{"formula": "crystalline InGaZnO4 (R3m) at a substitutional Ge doping level of 3.1×10²¹/cm³ (Zn-site fraction 25%)", "case": "non-SOC calculation, crystal with distinct Ga and Zn layers, ordered array of charge-neutral dopants, undoped lattice constants from r2SCAN", "xc": "HSE06 on r²SCAN geometries", "remark": "not checked against measurements; the valence band edge is ill-defined", "doping-induced shift of the lowest VBM-derived level [eV]": -0.976, "spectral weight (SW) of the lowest of the levels split from the top of the valence band [%]": 32, "dopant-induced energy shift of the second-lowest-lying state split from the valence-band edge [eV]": -0.369, "share of the valence-band-edge spectral weight in the second-lowest split level [%]": 27}
{"formula": "3C-SiC (space group F-43m) doped with 1.8×10²¹ cm⁻³ In occupying 3.7% of the C sites", "case": "periodic dopants in charge state q = 0, undoped lattice parameters from r2SCAN, w/o SOC", "xc": "HSE06 on r²SCAN geometries", "remark": "not checked against measurements", "dopant-induced shift ΔE of the lowest-lying sublevel of the majority-spin valence-band edge [eV]": -0.266, "majority-spin spectral weight of the lowest VBM sublevel [%]": 80, "doping-induced valence-band-edge shift ΔE_v for the second-lowest split component (majority spin) [eV]": 2.239, "majority-spin spectral weight carried by the second-lowest level arising from the splitting of the valence band maximum (VBM) [%]": 11}
{"formula": "3.0×10²¹ cm⁻³ Ge-doped SiC (polytype 4H, P63mc, C-site dopant fraction 6.25%)", "case": "neutral dopants periodically arranged on hexagonal sites (4 Si neighbors, symmetry 3m), undoped lattice constants from r2SCAN, SOC omitted", "xc": "HSE06 on r²SCAN geometries", "remark": "not checked against measurements; another form is close in energy, and other methods may prefer it; the valence band edge is ill-defined", "doping-induced shift of the lowest VBM-derived level [eV]": -0.343, "spectral weight (SW) of the lowest of the levels split from the top of the valence band [%]": 63, "dopant-induced energy shift of the second-lowest-lying state split from the valence-band edge [eV]": 1.570, "share of the valence-band-edge spectral weight in the second-lowest split level [%]": 30}
{"formula": "1.3×10²¹ cm⁻³ In-doped SiC (polytype 4H, P63mc, Si-site dopant fraction 2.78%)", "case": "neutral dopants periodically arranged on hexagonal sites (4 C neighbors, symmetry 3m), undoped lattice constants from r2SCAN, SOC omitted", "xc": "LAK on r²SCAN geometries", "remark": "not checked against measurements; another form is close in energy, and other methods may prefer it; its carriers are neither clearly free nor bound; the valence band edge is ill-defined", "ΔE on doping, lowest split VBM level (minority spin) [eV]": -0.205, "spectral weight of the lowest sublevel of the split VB edge for minority spin [%]": 57, "minority-spin VB edge shift (doped − undoped), second-lowest split level [eV]": 0.448, "host VBM character of the second-lowest VBM-derived minority-spin level [%]": 39}
{"formula": "Si-substituted GaN (P63mc, N-site dopant fraction 2.08%, dopant density 9.2×10²⁰ cm⁻³)", "case": "periodic dopants in charge state q = 0, undoped lattice parameters from r2SCAN, w/o SOC", "xc": "r2SCAN", "remark": "not checked against measurements; the valence band edge is ill-defined", "dopant-induced shift ΔE of the lowest-lying sublevel of the majority-spin valence-band edge [eV]": -0.150, "majority-spin spectral weight of the lowest VBM sublevel [%]": 68, "doping-induced valence-band-edge shift ΔE_v for the second-lowest split component (majority spin) [eV]": 0.645, "majority-spin spectral weight carried by the second-lowest level arising from the splitting of the valence band maximum (VBM) [%]": 26}
{"formula": "3C-SiC (space group F-43m) doped with 3.0×10²¹ cm⁻³ Sn occupying 6.25% of the C sites", "case": "periodic dopants in charge state q = 0, undoped lattice parameters from r2SCAN, w/o SOC", "xc": "TASK on r²SCAN geometries", "remark": "not checked against measurements; the doped cell is a semimetal; the valence band edge is ill-defined", "doping-induced shift of the lowest VBM-derived level [eV]": -0.643, "spectral weight (SW) of the lowest of the levels split from the top of the valence band [%]": 57, "dopant-induced energy shift of the second-lowest-lying state split from the valence-band edge [eV]": 1.308, "share of the valence-band-edge spectral weight in the second-lowest split level [%]": 36}
{"formula": "3C-SiC (F-43m) with B on 3.12% of the C sites (1.5×10²¹ cm⁻³)", "case": "periodic array of neutral dopants, at the undoped r2SCAN lattice, no spin-orbit coupling", "xc": "TASK on r²SCAN geometries", "remark": "not checked against measurements; its carriers are neither clearly free nor bound; the valence band edge is ill-defined", "ΔE on doping, lowest split VBM level (minority spin) [eV]": -0.455, "spectral weight of the lowest sublevel of the split VB edge for minority spin [%]": 29, "minority-spin VB edge shift (doped − undoped), second-lowest split level [eV]": 0.375, "host VBM character of the second-lowest VBM-derived minority-spin level [%]": 70}
{"formula": "P-doped SnO2 (P42/mnm, 6.25% of Sn sites substituted, 1.7×10²¹ cm⁻³)", "case": "periodic dopants in charge state q = 0, undoped lattice parameters from r2SCAN, w/o SOC", "xc": "r2SCAN", "remark": "not checked against measurements", "doping-induced shift of the lowest VBM-derived level [eV]": -0.365, "spectral weight (SW) of the lowest of the levels split from the top of the valence band [%]": 8, "dopant-induced energy shift of the second-lowest-lying state split from the valence-band edge [eV]": 0.142, "share of the valence-band-edge spectral weight in the second-lowest split level [%]": 86}